Ti5Mg (space group P-6m2, no. 187), (11-20) surface plane, thickness t = 8.8 Å by EAM (force field) → surface energy 1.31 J/m2
Cu3Ir (space group R-3m, no. 166), (11-20) surface plane, thickness t = 5.2 Å by r²SCAN → surface energy 2.21 J/m2
CoBaSi2 (space group Pmmn, no. 59), (100) surface plane, thickness t = 7.7 Å by r2SCAN+rVV10 → surface energy 1.26 J/m2
NbTi2CN2 (space group I4mm, no. 107), (100) surface plane, thickness t = 7.6 Å by PBEsol → surface energy 3.17 J/m2
Cd2BeMgTe4 (space group Cm, no. 8), (010) surface plane, thickness t = 11.0 Å by BLYP (remark: doubtful: it includes the strain energy of another functional's geometry) → surface energy 0.09 J/m2
FrCrSe2 (space group R3m), (11-20) surface, 3.9 Å film by PBEsol → surface energy 0.21 J/m2
ordered TiIn0.8Ga0.2 (space group P4/mmm, no. 123), (110) surface plane, thickness t = 4.1 Å by HSE06 (remark: doubtful: it includes the strain energy of another functional's geometry) → surface energy 1.49 J/m2
Sr2SiF8 (space group C2/m, no. 12), (001) surface plane, thickness t = 13.1 Å by PET-MAD-S 1.6 (machine-learned potential) → surface energy 0.62 J/m2
ScYCSe (space group P6_3mc, no. 186), (11-20) surface plane, thickness t = 3.6 Å by PET-OMat-S (machine-learned potential) → surface energy 0.90 J/m2
SnPb2SSe2 (space group Imm2, no. 44), (100) surface plane, thickness t = 6.3 Å by PBEsol → surface energy 0.55 J/m2
ScY2Ge2 (space group P4/mbm, no. 127), (100) surface plane, thickness t = 7.3 Å by HSE06 (remark: doubtful: it includes the strain energy of another functional's geometry) → surface energy 1.59 J/m2
UOS (space group P4/nmm, no. 129), (100) surface plane, thickness t = 7.5 Å by r²SCAN (remark: doubtful: it includes the strain energy of another functional's geometry) → surface energy 0.94 J/m2
Sn4AuPd6Cu (space group P-3m1, no. 164), (10-10) surface plane, thickness t = 3.9 Å by PBEsol → surface energy 1.15 J/m2
Al2BP3 (space group Imm2), (100) surface, 5.4 Å film by r2SCAN+D3(BJ) → surface energy 1.25 J/m2
Fe2CoNi3 (space group P-3m1), (11-20) surface, 7.4 Å film by PBEsol → surface energy 2.71 J/m2
KRbSe5 (space group Cm, no. 8), (010) surface plane, thickness t = 8.4 Å by r2SCAN+D3(BJ) → surface energy 0.35 J/m2